compound	case	theory	remark	Bader charge of O (ground state) [e]	Bader charge of O (with the core hole, counting its charge) [e]
α-cristobalite SiO₂(101) surface with 4.9 single silanol groups per nm²	surface O atom (bonded to Si, and to Ta of the adsorbate; level with the adsorbate-free surface's top heavy atom) beside reacted Ta(NMe2)5 (turned into C10H31N5Ta (with H from the slab, on O)), coverage 0.61 × 10¹⁴ cm⁻²	r²SCAN on r²SCAN+rVV10 geometries	other products may be lower	-1.47	-0.85